Calculations on InGa3Se4 (P3m1) with PBE+D3(BJ) yield a heat of formation of -0.5 eV per atom.
Calculations on C1 Ge1 Si2 (R3m) with PET-OMat-S (machine-learned potential) yield a heat of formation of 0.3 eV per atom.
With r2SCAN+rVV10, we obtain for Bi2 Ge4 Nb3 Sb2 Ta1 (I4mm) (remark: doubtful: it includes the strain energy of another functional's geometry) a heat of formation of -0.2 eV per atom.
Calculations on S3 Se1 Sn1 W1 (P3m1) with r²SCAN (remark: doubtful: it includes the strain energy of another functional's geometry) yield a heat of formation of -0.4 eV per atom.
With PBEsol, we obtain for Hg1 In5 (P-6m2) a heat of formation of 0.0 eV per atom.
With SevenNet-l3i5 (machine-learned potential), we obtain for Cd1 Se3 Te2 Zn4 (R3m) a heat of formation of -0.6 eV per atom.
Calculations on Hf1 Sb6 Sr1 (Cm) with r²SCAN (remark: doubtful: it includes the strain energy of another functional's geometry) yield a heat of formation of -0.2 eV per atom.
Calculations on Ga2 In2 Se3 Te1 (P3m1) with PBE+D3(BJ) yield a heat of formation of -0.4 eV per atom.
With optB88-vdW, we obtain for WMo2N3 (Cm) (remark: doubtful: it includes the strain energy of another functional's geometry) a heat of formation of -0.5 eV per atom.
Calculations on SiGe (P3m1) with optB88-vdW yield a heat of formation of 0.0 eV per atom.
Calculations on Co1 Pd1 Si4 (R-3m) with MACE-MPA-0 (machine-learned potential) yield a heat of formation of -0.3 eV per atom.
With PBE, we obtain for B1 Co1 Fe1 (Cm) a heat of formation of -0.3 eV per atom.
With MACE-MPA-0 (machine-learned potential), we obtain for Ga2 O6 Pb1 Zr1 (R32) a heat of formation of -2.1 eV per atom.
Calculations on C2 Si1 Ti1 (P3m1) (P3m1-type order, 38% pairs of dissimilar atoms) with PBEsol yield a heat of formation of -0.1 eV per atom.
Calculations on Se1 Te5 Zn6 (Cmmm) with PET-MAD-S 1.6 (machine-learned potential) yield a heat of formation of -0.3 eV per atom.
Calculations on C1 Co3 Fe3 Ga2 (P4mm) with PBE yield a heat of formation of -0.1 eV per atom.